DFT results

r2SCAN+rVV10 run on Ba2CuNRh [P4/mmm] finished: interband ε2 (0.5 eV) = 2.5, interband ε2 (0.75 eV) = 7.4, interband ε2 (1 eV) = 9.5, interband ε2 (1.25 eV) = 18, interband ε2 (1.5 eV) = 13, interband ε2 (2 eV) = 13